Computed values

r2SCAN+rVV10 predicts that the band of the antisymmetric C-H stretch of CH3 bonded to Si (6 modes per cell) at the reacting site before the step O-SiMe3* + ZrCl4 → O-ZrCl3* + SiMe3Cl (earlier: SiMe3(NMe2) binds at O-H and loses NMe2 as HNMe2) on SiO$_2$(101) (α-cristobalite, 4.9 single silanols/nm²) (cell area 1.6 nm²) has a mean length of the bonds involved in the stretch of 1.095 Å and an interatomic force constant along the bond axis, from the Cartesian Hessian of 30.0 eV/Å².